{"compound": "α-cristobalite SiO2(101) surface with 4.9 single silanols/nm²", "system": "etch step (*O)ZrF3 + HF(g) → *OH + ZrF4(g) (HF breaking the last Zr-O back bond; once the site has reacted with 2 HF; Zr in place of the reacting Si atom; the site also has a dative bond to *OH), 1.63 nm² surface cell", "method": "RPBE//r2SCAN+rVV10", "remark": "not checked against measurements", "adsorption energy before reaction (negative if bound) [eV]": -0.31, "reaction energy (from the separated reactants to the separated products) [eV]": -0.19, "reaction energy (from the separated reactants to the separated products, at the best site found) [eV]": -0.23, "reaction energy (from the separated reactants to the adsorbed products, before desorption) [eV]": -0.43, "desorption energy of the gaseous product [eV]": 0.24}
{"compound": "otherwise Cl-saturated Ge(001)(2×1)", "system": "reaction SiHCl3(g) → SiCl3* + H* (dissociative adsorption) at the two atoms of one dimer (bare Ge and bare Ge), 2.56 nm² surface cell", "method": "RPBE//r2SCAN+rVV10", "remark": "not checked against measurements", "adsorption energy before reaction (negative if bound) [eV]": 0.12, "reaction energy (from the separated reactants to the product) [eV]": -0.20}
{"compound": "Si(100)-(2×1):I with one I per dimer atom", "system": "etch step (*Si)2(*SiI)SiI + H2O(g) → (*Si)2(*SiI)Si(OH) + HI(g) (H2O replacing I), 1.18 nm² surface cell", "method": "HSE06-D3(BJ)//r2SCAN+rVV10 with a ωB97M-V cluster correction", "remark": "not checked against measurements; includes the strain of a crowded layer", "adsorption energy before reaction (negative if bound) [eV]": -0.16, "reaction energy (from the separated reactants to the separated products) [eV]": 0.11, "reaction energy (from the separated reactants to the adsorbed products, before desorption) [eV]": -0.25, "desorption energy of the gaseous product [eV]": 0.37}